{"compound": "KBH4", "space_group": "P42/nmc", "system": "(001) surface, 9.8 Å film", "method": "PBEsol+D3(BJ)", "calculated direct gap Eg,dir [eV]": 5.865}
{"compound": "orthorhombic BiGaNi2Hf2", "space_group": "Fdd2", "system": "As incorporated on the Bi sublattice (As_Bi), 1/4 substitution", "method": "HSE06", "remark": "doubtful: it includes the strain energy of another functional's geometry", "substitution energy E_sub [eV]": -1.33}